DFT results

We ran HSE06 hybrid DFT on Cu substituting for Hg (site 2 of 2) in MgHg2ZnS4 [P3m1] (1 in 8) (remark: doubtful) and found that its calculated largest energy gap near the Fermi level is 1.367 eV, its total magnetization of the cell is 0.000 Bohr magnetons and its largest atomic spin magnetic moment is 0.000 Bohr magnetons.
We ran DFT (PBEsol) on a V_N^{×} center (site 2 of 6) in YSc4AlN6 [Pmm2] (48-atom cell) and found that its calculated largest energy gap near the Fermi level is 0.371 eV and its calculated energy gap between occupied and unoccupied states is 0.000 eV.